compound & space group & functional & remark & result \\
\hline
Pd2Ge & P4/nmm & r²SCAN & - & permittivity at 633 nm (ε1) -8.7; permittivity at 633 nm (ε2) 21 \\
Y3Pt12Al & P4/mmm & r²SCAN & - & volume 16.6 Å³/atom \\
Ba2Au6InGa & C2/m & r²SCAN & - & nearest neighbours (Au–Ga) 2.56 Å; nearest neighbours (Au–In) 2.72 Å; nearest neighbours (Ba–Au) 3.49 Å \\
CaMg4S5 & C2/m & r²SCAN & - & r2SCAN gap without the coupling 3.72 eV \\
Ca$_{2}$AuGa$_{2}$ & #12 & r²SCAN & - & permittivity at 633 nm (ε1) -6.4; permittivity at 633 nm (ε2) 17 \\
La$_{2}$NiRh$_{3}$Si$_{4}$ & #115 & r²SCAN & metallic, and in good metals electrons carry most of the heat & bulk over shear modulus 5.60; longitudinal sound speed 4.93 km/s; transverse sound speed 1.87 km/s; mean sound speed 2.13 km/s; Debye temperature 244 K; minimum lattice thermal conductivity 0.72 W/(m K) \\
C9H4N3OSTl & P2_1/c & r2SCAN+rVV10 shifted to the HSE06 gap & - & refractive index at 589 nm (along b) 1.86; refractive index at 589 nm (at 26° from a) 1.95; refractive index at 589 nm (at 28° from c) 2.45 \\
CsCuAuBr$_{6}$ & #1 & r2SCAN+rVV10 & - & formation energy -0.66 eV/atom \\